Computed values

Within MACE-MPA-0 (machine-learned potential), ordered NiS0.5Se0.5 [P4mm] (remark: doubtful: it includes the strain energy of another functional's geometry) is found to have a ΔE_f of -0.2 eV/atom.
Within TPSS, MoW2NbTe8 [Pmm2] (remark: doubtful: it includes the strain energy of another functional's geometry) is found to have a ΔE_f of -0.2 eV/atom.
PbCdO2 [Pmma] was studied in vdW-DF-cx (remark: doubtful: it relaxed to a cell whose proportions differ from the given one's by over 8%), where its ΔE_f equals -1.1 eV/atom.
Al2Cu3Ag3 [R-3m] was studied in PBEsol, where its ΔE_f equals -0.1 eV/atom.
Within PBE+U, FeNa6O4 [P63mc] is found to have a ΔE_f of -1.4 eV/atom.
HfZrS4 [P-4m2] was studied in SevenNet-0 (machine-learned potential), where its ΔE_f equals -1.4 eV/atom.
Within rev-vdW-DF2, Al2B2N3As [Pmm2] is found to have a ΔE_f of -0.4 eV/atom.
SbO2 [Fm-3m] was studied in PBE, where its ΔE_f equals -0.8 eV/atom. Experimentally, Sb2O4 (cervantite, Pna21) has a formation enthalpy of -907.5 kJ/mol (298.15 K).
Within SevenNet-l3i5 (machine-learned potential), Na5In3O4 [P2] is found to have a ΔE_f of -1.0 eV/atom.
Within SevenNet-l3i5 (machine-learned potential), Ti2ZrHfO8 [P-4m2] is found to have a ΔE_f of -3.1 eV/atom.
Within PBEsol, Ca2TiFeO6 [P4/mmm] is found to have a ΔE_f of -2.6 eV/atom.
GeSi3O8 [P321] (P321 order with 12% unlike pairs) was studied in PBEsol, where its ΔE_f equals -2.6 eV/atom.
Within PBEsol, ZrHgCO [P3m1] is found to have a ΔE_f of -0.5 eV/atom.
Within LDA, Al2Ga2ScN5 [C2/m] is found to have a ΔE_f of -1.2 eV/atom.
Zr2SrBaO6 [Amm2] (initial space group Amm2) was studied in r²SCAN (remark: doubtful: it includes the strain energy of another functional's geometry), where its ΔE_f equals -3.6 eV/atom.
Within PBE, InAg2Au [Fm-3m] is found to have a ΔE_f of -0.1 eV/atom.